crystal  symmetry  case  theory  remark  result
Heusler LuAu₂In  -  -  DFT (LDA)  -  formation energy -0.71 eV/atom
SnPb₃Te₄  Pm3̄m, No. 221  -  DFT-PBEsol  -  formation energy -0.35 eV/atom
CsVCl₆  C2/m, No. 12  -  N12-SX  -  computed smallest direct gap 1.953 eV
Sc₄SnB₂Se  P6̄m2, No. 187  -  DFT-PBEsol  without LO-TO splitting  highest zone-center phonon frequency 549 cm-1
CuSi₂  Fm3̄m, No. 225  -  DFT-PBEsol  -  formation energy 0.12 eV/atom
YPt₃P  P4mm, No. 99  -  PET-OMat-S (machine-learned potential)  -  elastic constant C44 55.49 GPa; Poisson's ratio (Hill average) 0.335; longitudinal speed of sound in a polycrystal 4.243 km/s; transverse speed of sound in a polycrystal 2.115 km/s; elastic Debye temperature 271.1 K
Zn2AlGaP2O2  Pc  -  DFT (r2SCAN)  -  hole mass (harmonic mean over directions) 0.909 m_e; highest zone-centre vibration of the computed cell 641.0 cm⁻¹; energy of mixing from ZnGaPO and ZnAlPO in the Pca21 structure 0.193 meV/atom
TiCu₄Al  Cmmm, No. 65  -  RPA@r2SCAN  -  formation energy -0.20 eV/atom
Pt₅Pd  Cmmm, No. 65  [001], [100] shear strain component = +3%  EAM (force field)  without LO-TO splitting  highest zone-center phonon frequency 183 cm-1
Zr₄AlC₂As  P6̄m2, No. 187  -  DFT (r2SCAN)  -  computed band gap 0.00 eV
Co5Al  Cmmm  -  MACE-MPA-0 (machine-learned potential)  without LO-TO splitting  highest zone-center phonon frequency 298 cm-1
LaPdGe₂Si  I4mm, No. 107  +2% biaxial (100) strain at constant perpendicular cell length  hybrid DFT (HSE06)  without LO-TO splitting  highest zone-center phonon frequency 313 cm-1
Sr₂SnF₈  C2/m, No. 12  -  SevenNet-0 (machine-learned potential)  -  volume 16.5 Å³/atom
Ta₅NbCd₃Ag  Amm2, No. 38  -  DFT-PBEsol  -  computed band gap 0.00 eV
Mg₂AgInSe₄  I4̄2m, No. 121  (100) in-plane biaxial strain of -0.75%  DFT-PBEsol  -  computed band gap 1.07 eV
CaTlSeCl  R3m, No. 160  -  rVV10  -  mean electron effective mass 1.20 m_e
SrMnCoAs₂  F222, No. 22  -  DFT (LDA)  doubtful: it includes the strain energy of another functional's geometry  formation energy -0.65 eV/atom
Sc₂AlN₃  Immm, No. 71  under uniaxial strain of +3.6% in the [010] direction, other dimensions fixed  DFT-PBEsol  -  computed smallest direct gap 1.658 eV
InAl₂  I4/mmm, No. 139  -  rMS-RPBEl  -  density of states within about 0.2 eV of the Fermi level 0.437 states/eV per atom
Li4Al4Si3Ge  P-43m  -  PBE0  doubtful: it includes the strain energy of another functional's geometry  energy of mixing from LiAlGe and LiAlSi in the F-43m structure 0.064 meV/atom
LiNi₇  Fm3̄m, No. 225  fixed PtNi₇ cell  AM05  -  density of states within about 0.2 eV of the Fermi level 1.245 states/eV per atom; spin polarisation near the Fermi level -68.36 %; largest spin moment on one atom 0.568 μB
LuCuO₂  P6₃/mmc, No. 194  -  optB88-vdW+U  -  volume 14.7 Å³/atom
LaH2I  R-3m  +1.5% shear strain between [11-20] and [1-100]  HSE06+D3(BJ)  -  computed band gap 3.03 eV
KAlS2  C2/c  -  DFT-PBEsol  -  mean electron effective mass 0.33 m_e
CdIn2SnO6  R3  +3% uniaxial strain along [1-100], other dimensions held  RS-DDH  -  computed smallest direct gap 2.843 eV
half-Heusler LiCaP  -  -  DFT-PBEsol  -  formation energy -0.97 eV/atom
CaAl₂Se₄  Cccm, No. 66  -  DFT (LDA)  doubtful: it includes the strain energy of another functional's geometry  formation energy -1.20 eV/atom
Ir₂ZnGa  Fm3̄m, No. 225  -  MS0  -  density of states within about 0.2 eV of the Fermi level 0.236 states/eV per atom; mean Fermi velocity 10.04 10⁵ m/s
TiWCu  P4/nmm  +3.6% biaxial strain in the (110) plane  DFT (r2SCAN)  -  density of states within about 0.2 eV of the Fermi level 0.515 states/eV per atom; Drude plasma energy (mean over directions) 4.229 eV; resistivity times mean free path, ρλ (mean over directions) 12.45 10⁻¹⁶ Ω m²; energy relative to the unstrained cell 35.93 meV/atom; mean in-plane stress, positive in tension 10.20 GPa
WTi₅  R32, No. 155  -  DFT (LDA)  -  volume 15.9 Å³/atom
Cr₃Ge  Pm3̄n, No. 223  -  AM05  doubtful: it includes the strain energy of another functional's geometry  formation energy -0.18 eV/atom
Hf₃Fe₂Ni  P4/mmm, No. 123  -  OFR2  -  volume 15.1 Å³/atom